First-principles data

crystal  space group  case  theory  remark  ΔE_f [eV per atom]
Mo₂As₂P  Imm2  Imm2 ordering, 10% unlike pairs  DFT-LDA  doubtful: it includes the strain energy of another functional's geometry  -0.31
BaPbTaNbO₆  F4̄3m  -  r2SCAN meta-GGA  -  -2.67
Al₄B₃As₇  Imm2  -  DFT (PBEsol)  -  -0.09
YHfGe  P4/nmm  -  MACE-MPA-0 (machine-learned potential)  -  -0.68
Cu₂CdSnS₂Se₂  Pc  -  r2SCAN meta-GGA  -  -0.49
YZrSbO₆  P3̄1m  -  r2SCAN meta-GGA  -  -2.96
MgZr4N5  I4/m  -  DFT (PBEsol)  -  -1.78
PbZnSSe  P6₃mc  -  DFT (PBEsol)  -  -0.45
Ge2BiSbTe5  P1  -  DFT-LDA  doubtful: it includes the strain energy of another functional's geometry  -0.05
Ag₁₂Al₅Sn  P6̄2m  -  MACE-MPA-0 (machine-learned potential)  -  -0.05
Sc₃ZrIn₂C₂  P3̄m1  -  r2SCAN meta-GGA  -  -0.75
In₅P₂AsSb₂  I4̄m2  -  PET-OMAD-S+D3(BJ) (machine-learned potential)  -  -0.05
CoNi₂Sn₃  P3̄m1  -  RPA@r²SCAN  -  0.05
Y₃Co₇Pt₂  R3̄m  -  DFT (PBEsol)  -  -0.32
Mg6SnAl  P4/mmm  -  OFR2  -  -0.06
HfNb₃Mo₂Ge₄  Amm2  -  DFT-LDA  doubtful: it includes the strain energy of another functional's geometry  -0.43